Computed values

| Crystal | Space group | Case | Theory | Remark | Log10 of the diffusivity in m²/s (100 °C) | Log10 of the diffusivity in m²/s (400 °C) | Log10 of the diffusivity in m²/s (800 °C) | Activation energy of diffusion (Arrhenius slope at 400 °C) [eV] | Log10 of the diffusion prefactor D0 in m²/s (400 °C) |
|---|---|---|---|---|---|---|---|---|---|
| Ti | P6_3/mmc | N_i diffusion, fast-diffusion direction, parallel to the (001) plane | RPBE + harmonic transition-state theory on rescaled r2SCAN geometries and vibrations | the same calculation in r2SCAN missed its lab check on diffusivities | -36.5 | -22.7 | -16.3 | 2.29 | -5.6 |